Computed values

Crystal; Case; Theory; Remark; Result
unsupported 6-cation-layer HfO2 (110) slab cleaved from the tetragonal P42/nmc phase; O exchanged for NH on both surfaces at 2 per 26 Å² each, indexed to lattice parameters 3.6, 3.6 and 5.2 Å; r2SCAN on r2SCAN+rVV10 geometries; "not checked against measurements; it may have no barrier to the lower form; sensitive to the arrangement of H; only metastable"; magnitude of the vacuum-level step across the film 0.00 eV
hydrogen-covered 2×1 silicon (001) surface; "band of the Ge-H stretch of GeH2 bonded to two Si (the higher in wavenumber of 2 such; one mode per cell) at the reacting site before the step H* + H* → H2(g) (with one atom from each of two neighbouring top atoms that aren't dimerised (SiH-H and GeH-H); each site atom also has an outer H), 2.4 nm² supercell"; DFT (PBEsol); not checked against measurements; integrated IR absorption intensity per cell, polarised along the surface normal 9.3 km/mol